Relaxed structures from a DFT study of Al(C2H5)2Cl adsorbed on Al/Ru-terminated RuAl(110)

They can include metastable forms and reference structures, such as a clean host or a free molecule. Learned potentials proposed many of the starting structures, and made any amorphous part.

A slab (Al33C4ClH10Ru32), relaxed in rev-vdW-DF2 with the first 32 atoms held:
80
Lattice="10.3674 0 0 -3.4558 9.7744 0 0 0 25" pbc="T T F"
Ru 0.864 1.222 6
Al 3.456 1.222 6
Ru 6.048 1.222 6
Al 8.639 1.222 6
Al 0 3.665 6
Ru 2.592 3.665 6
Al 5.184 3.665 6
Ru 7.776 3.665 6
Ru -0.864 6.109 6
Al 1.728 6.109 6
Ru 4.32 6.109 6
Al 6.912 6.109 6
Al -1.728 8.553 6
Ru 0.864 8.553 6
Al 3.456 8.553 6
Ru 6.048 8.553 6
Al 0 0 8.116
Ru 2.592 0 8.116
Al 5.184 0 8.116
Ru 7.776 0 8.116
Ru -0.864 2.444 8.116
Al 1.728 2.444 8.116
Ru 4.32 2.444 8.116
Al 6.912 2.444 8.116
Al -1.728 4.887 8.116
Ru 0.864 4.887 8.116
Al 3.456 4.887 8.116
Ru 6.048 4.887 8.116
Ru -2.592 7.331 8.116
Al 0 7.331 8.116
Ru 2.592 7.331 8.116
Al 5.184 7.331 8.116
Ru 0.864 1.224 10.207
Al 3.447 1.205 10.226
Ru 6.035 1.232 10.218
Al 8.626 1.213 10.226
Al 0.008 3.671 10.194
Ru 2.608 3.653 10.208
Al 5.202 3.693 10.23
Ru 7.777 3.67 10.215
Ru -0.883 6.113 10.202
Al 1.722 6.099 10.21
Ru 4.314 6.096 10.2
Al -1.731 8.552 10.239
Ru 0.868 8.553 10.202
Al 3.461 8.567 10.211
Ru 6.067 8.552 10.197
Al 6.899 6.104 10.296
Al 5.177 7.344 12.204
Al 5.155 0.003 12.343
Ru 7.732 0.001 12.347
Al 10.328 0.017 12.3
Al 1.761 2.415 12.337
Al 6.947 2.444 12.331
Ru -0.833 2.482 12.278
Ru 4.337 2.456 12.276
Ru 0.851 4.847 12.293
Al 3.426 4.898 12.332
Al 8.606 4.923 12.304
Al 0.03 7.298 12.278
Ru 2.582 7.335 12.281
Ru -0.873 9.755 12.336
Ru 5.987 4.871 12.471
Ru -2.56 7.391 12.496
H 4.404 9.186 14.343
H -0.868 9.43 14.449
Al 6.491 6.723 14.465
H -0.911 6.887 14.677
C -1.84 7.473 14.743
Cl 6.38 4.545 15.009
C -1.534 8.905 15.189
H -2.436 9.521 15.299
H 9.148 0.041 15.428
C 4.847 9.113 15.386
H -2.283 6.969 15.652
H 4.336 7.037 15.735
C 5.241 7.671 15.695
H 4.052 9.501 16.043
H -0.973 8.937 16.141
H 5.679 7.627 16.71

A slab (Al33C4ClH10Ru32), relaxed in rev-vdW-DF2 with the first 32 atoms held:
80
Lattice="10.3674 0 0 -3.4558 9.7744 0 0 0 25" pbc="T T F"
Ru 0.864 1.222 6
Al 3.456 1.222 6
Ru 6.048 1.222 6
Al 8.639 1.222 6
Al 0 3.665 6
Ru 2.592 3.665 6
Al 5.184 3.665 6
Ru 7.776 3.665 6
Ru -0.864 6.109 6
Al 1.728 6.109 6
Ru 4.32 6.109 6
Al 6.912 6.109 6
Al -1.728 8.553 6
Ru 0.864 8.553 6
Al 3.456 8.553 6
Ru 6.048 8.553 6
Al 0 0 8.116
Ru 2.592 0 8.116
Al 5.184 0 8.116
Ru 7.776 0 8.116
Ru -0.864 2.444 8.116
Al 1.728 2.444 8.116
Ru 4.32 2.444 8.116
Al 6.912 2.444 8.116
Al -1.728 4.887 8.116
Ru 0.864 4.887 8.116
Al 3.456 4.887 8.116
Ru 6.048 4.887 8.116
Ru -2.592 7.331 8.116
Al 0 7.331 8.116
Ru 2.592 7.331 8.116
Al 5.184 7.331 8.116
Ru 0.88 1.21 10.209
Al 3.468 1.237 10.227
Ru 6.048 1.218 10.2
Al 8.645 1.229 10.214
Al -0.001 3.657 10.193
Ru 2.591 3.667 10.209
Al 5.184 3.668 10.238
Ru 7.767 3.681 10.202
Ru -0.867 6.106 10.217
Al 1.733 6.126 10.231
Ru 4.327 6.089 10.196
Al -1.748 8.525 10.23
Al 3.444 8.542 10.207
Ru 0.849 8.56 10.216
Ru 6.058 8.563 10.199
Al 6.914 6.122 10.294
Al 5.182 7.323 12.193
Al 5.158 0.034 12.33
Ru 7.759 -0.001 12.282
Al 10.339 0.026 12.335
Al 1.77 2.42 12.338
Al 6.957 2.422 12.277
Ru -0.826 2.474 12.293
Ru 4.336 2.467 12.337
Ru 0.835 4.842 12.283
Al 3.422 4.928 12.309
Al 8.593 4.909 12.303
Al 0.019 7.297 12.333
Ru 2.585 7.379 12.347
Ru -0.878 9.75 12.277
Ru 6.003 4.832 12.494
Ru -2.597 7.396 12.476
H 4.644 2.541 14.431
H 3.103 7.146 14.427
Al 6.202 6.292 14.465
H 7.03 3.408 14.659
C 6.177 4.101 14.719
H 3.908 8.721 14.815
Cl -2.143 7.113 15.012
C 4.919 3.354 15.163
C 3.633 7.739 15.238
H 4.043 4.009 15.258
H 6.515 4.686 15.624
C 4.854 6.986 15.766
H 2.856 7.913 16.001
H 5.061 2.819 16.12
H 4.516 6.114 16.356
H 5.395 7.64 16.472

A slab (Al33C4ClH10Ru32), relaxed in rev-vdW-DF2 with the first 32 atoms held:
80
Lattice="10.3674 0 0 -3.4558 9.7744 0 0 0 25" pbc="T T F"
Ru 0.864 1.222 6
Al 3.456 1.222 6
Ru 6.048 1.222 6
Al 8.639 1.222 6
Al 0 3.665 6
Ru 2.592 3.665 6
Al 5.184 3.665 6
Ru 7.776 3.665 6
Ru -0.864 6.109 6
Al 1.728 6.109 6
Ru 4.32 6.109 6
Al 6.912 6.109 6
Al -1.728 8.553 6
Ru 0.864 8.553 6
Al 3.456 8.553 6
Ru 6.048 8.553 6
Al 0 0 8.116
Ru 2.592 0 8.116
Al 5.184 0 8.116
Ru 7.776 0 8.116
Ru -0.864 2.444 8.116
Al 1.728 2.444 8.116
Ru 4.32 2.444 8.116
Al 6.912 2.444 8.116
Al -1.728 4.887 8.116
Ru 0.864 4.887 8.116
Al 3.456 4.887 8.116
Ru 6.048 4.887 8.116
Ru -2.592 7.331 8.116
Al 0 7.331 8.116
Ru 2.592 7.331 8.116
Al 5.184 7.331 8.116
Ru 0.865 1.238 10.193
Al 3.461 1.225 10.209
Ru 6.059 1.219 10.212
Al -0.01 3.654 10.241
Ru 2.585 3.672 10.208
Al 5.181 3.664 10.196
Ru 7.781 3.655 10.207
Ru -0.857 6.108 10.212
Al 1.722 6.105 10.228
Ru 4.312 6.111 10.206
Al 6.919 6.115 10.228
Al -1.732 8.543 10.209
Ru 0.868 8.549 10.21
Ru 6.03 8.549 10.201
Al 3.468 8.565 10.228
Al 8.644 1.217 10.295
Al 0.018 0.002 12.196
Al 5.175 0.027 12.32
Al 1.751 2.417 12.308
Al 6.952 2.421 12.305
Ru 4.334 2.475 12.289
Ru 6.013 4.85 12.286
Ru 0.846 4.871 12.327
Al 3.421 4.907 12.338
Al 8.597 4.907 12.297
Ru -2.56 7.347 12.345
Al 0.023 7.313 12.348
Ru 2.603 7.347 12.287
Al 5.215 7.299 12.317
Ru -0.837 9.759 12.282
Ru -0.826 2.48 12.511
Ru 4.317 9.702 12.45
H -2.775 7.981 14.419
Al 9.305 0.943 14.45
H 0.634 4.6 14.513
H 8.606 3.795 14.737
C -0.926 3.083 14.793
Cl 7.26 0.164 14.98
C 0.356 3.789 15.236
H 1.217 3.108 15.295
H 1.228 0.446 15.498
C 7.236 8.247 15.458
H 6.266 7.746 15.596
C -3.226 9.763 15.632
H 9.097 2.495 15.695
H -2.4 7.781 16.138
H 0.244 4.291 16.214
H -0.069 0.202 16.675

A slab (Al33C4ClH10Ru32), relaxed in rev-vdW-DF2 with the first 32 atoms held:
80
Lattice="10.3674 0 0 -3.4558 9.7744 0 0 0 25" pbc="T T F"
Ru 0.864 1.222 6
Al 3.456 1.222 6
Ru 6.048 1.222 6
Al 8.639 1.222 6
Al 0 3.665 6
Ru 2.592 3.665 6
Al 5.184 3.665 6
Ru 7.776 3.665 6
Ru -0.864 6.109 6
Al 1.728 6.109 6
Ru 4.32 6.109 6
Al 6.912 6.109 6
Al -1.728 8.553 6
Ru 0.864 8.553 6
Al 3.456 8.553 6
Ru 6.048 8.553 6
Al 0 0 8.116
Ru 2.592 0 8.116
Al 5.184 0 8.116
Ru 7.776 0 8.116
Ru -0.864 2.444 8.116
Al 1.728 2.444 8.116
Ru 4.32 2.444 8.116
Al 6.912 2.444 8.116
Al -1.728 4.887 8.116
Ru 0.864 4.887 8.116
Al 3.456 4.887 8.116
Ru 6.048 4.887 8.116
Ru -2.592 7.331 8.116
Al 0 7.331 8.116
Ru 2.592 7.331 8.116
Al 5.184 7.331 8.116
Ru 0.852 1.227 10.212
Al 3.445 1.209 10.227
Ru 6.045 1.23 10.202
Al 8.633 1.206 10.21
Al 0.022 3.693 10.224
Ru 2.596 3.668 10.21
Al 5.192 3.677 10.196
Ru 7.792 3.653 10.21
Ru -0.873 6.098 10.205
Ru 4.301 6.118 10.209
Al 6.901 6.095 10.213
Ru 0.885 8.548 10.204
Ru 6.055 8.548 10.207
Al -1.716 8.566 10.212
Al 3.451 8.552 10.227
Al 1.713 6.102 10.302
Al -0.005 7.333 12.226
Al 5.156 0.038 12.304
Al 10.352 0.007 12.346
Ru -0.851 2.447 12.267
Al 1.775 2.423 12.299
Al 6.944 2.422 12.338
Ru 4.357 2.488 12.282
Al 3.408 4.919 12.302
Ru 6.029 4.851 12.301
Al 8.606 4.903 12.331
Al 5.203 7.3 12.315
Ru 7.756 7.342 12.279
Ru -0.895 9.766 12.348
Ru 4.321 9.767 12.298
Ru 2.612 7.41 12.44
Ru 0.803 4.847 12.499
H 0.654 3.681 14.321
H -0.678 9.281 14.332
Al 1.127 6.466 14.532
Cl 3.164 7.36 14.935
C 1.025 4.495 15.005
H 3.141 3.906 15.059
C -0.256 9.068 15.366
H 0.719 9.574 15.425
H -1.16 7.101 15.495
C -0.16 7.565 15.596
C 2.272 3.977 15.736
H 0.16 4.582 15.69
H -0.955 9.578 16.049
H 2.106 2.97 16.155
H 2.568 4.641 16.562
H 0.148 7.392 16.647

A slab (Al33C4ClH10Ru32), relaxed in rev-vdW-DF2 with the first 32 atoms held:
80
Lattice="10.3674 0 0 -3.4558 9.7744 0 0 0 25" pbc="T T F"
Ru 0.864 1.222 6
Al 3.456 1.222 6
Ru 6.048 1.222 6
Al 8.639 1.222 6
Al 0 3.665 6
Ru 2.592 3.665 6
Al 5.184 3.665 6
Ru 7.776 3.665 6
Ru -0.864 6.109 6
Al 1.728 6.109 6
Ru 4.32 6.109 6
Al 6.912 6.109 6
Al -1.728 8.553 6
Ru 0.864 8.553 6
Al 3.456 8.553 6
Ru 6.048 8.553 6
Al 0 0 8.116
Ru 2.592 0 8.116
Al 5.184 0 8.116
Ru 7.776 0 8.116
Ru -0.864 2.444 8.116
Al 1.728 2.444 8.116
Ru 4.32 2.444 8.116
Al 6.912 2.444 8.116
Al -1.728 4.887 8.116
Ru 0.864 4.887 8.116
Al 3.456 4.887 8.116
Ru 6.048 4.887 8.116
Ru -2.592 7.331 8.116
Al 0 7.331 8.116
Ru 2.592 7.331 8.116
Al 5.184 7.331 8.116
Ru 0.867 1.226 10.22
Ru 6.057 1.212 10.201
Al 8.654 1.246 10.224
Al 5.182 3.644 10.213
Ru 2.594 3.662 10.217
Ru 7.783 3.675 10.216
Ru -0.87 6.109 10.211
Al 1.739 6.123 10.168
Ru 4.328 6.097 10.21
Al 6.908 6.118 10.204
Al 3.445 8.534 10.209
Al -1.73 8.562 10.219
Ru 0.849 8.552 10.204
Ru 6.035 8.56 10.214
Al 3.47 1.218 10.252
Al -0.014 3.655 10.257
Al 0.031 0.002 12.333
Al 6.881 2.443 12.298
Al 1.655 2.497 12.277
Al -1.717 4.889 12.315
Ru 6.056 4.886 12.282
Ru 0.901 4.974 12.3
Ru 2.558 7.262 12.297
Ru 7.753 7.33 12.293
Al -0.04 7.375 12.346
Al 1.782 9.714 12.298
Ru 4.329 9.757 12.265
Ru 2.631 0.008 12.373
Ru 4.348 2.394 12.378
Al 3.488 4.841 12.352
Al 5.16 7.318 12.35
Ru 9.46 2.403 12.518
Cl 2.937 1.606 14.267
Al 0.112 3.738 14.313
H 8.141 1.634 14.602
C 9.116 2.089 14.83
H 10.022 0.126 15.11
H 2.074 6 15.416
H 8.803 2.931 15.492
C 9.951 1.088 15.641
H 0.618 1.418 15.826
H 2.859 4.472 15.841
C 0.679 4.443 16.079
C 2.038 5.153 16.12
H -0.122 5.142 16.389
H 9.487 0.896 16.623
H 0.652 3.613 16.805
H 2.262 5.545 17.125
